binary-encounter-Bethe (BEB) theory on Hartree-Fock orbitals with an ωB97M-V threshold predicts that gaseous La(iPr-fmd)2 (name: bis(N,N'-diisopropylformamidinato)lanthanum) (remark: not checked against measurements; Hartree-Fock's electronic state may differ from DFT's) has a total electron-impact ionization cross section Q_ion(50 eV) of 46.2 Å², a total electron-impact ionization cross section Q_ion(70 eV) of 48.8 Å², a total electron-impact ionization cross section Q_ion(100 eV) of 47.4 Å², a total electron-impact ionization cross section Q_ion(200 eV) of 37.6 Å², a total electron-impact ionization cross section Q_ion(500 eV) of 22.0 Å² and a total electron-impact ionization cross section Q_ion(1000 eV) of 13.3 Å².
DFT-r2SCAN predicts that L12 TaRh3 (Pm-3m) (remark: not checked against measurements) has a spin-summed Fermi surface area of 30.6 Å⁻², an average carrier speed at the Fermi level of 6.48 ×10⁵ m/s and a g(EF), electronic density of states per atom at the Fermi level of 0.465 states/(eV atom).
r²SCAN-D4//ωB97X-D3(BJ) gives the loss of Cl⁻ from CoCl2(AsH3) on gas-phase electron attachment to leave neutral CoCl(AsH3) (remark: not checked against measurements) a thermodynamic energy threshold E_thr at 0 K of -0.01 eV.
ωB97M-V//r²SCAN+rVV10 predicts that the etch step *OH + *OH → *O + H2O(g) (H2O forming from OH and a neighbouring OH; once the site has reacted with 2 HF) on clean anatase TiO2 (101) slab (1.16 nm² surface cell) (remark: not checked against measurements; a better way to the gas may need less; the initial surface may have a lower form) has an overall barrier including desorption (largest rise from any state to a later one) of 1.17 eV.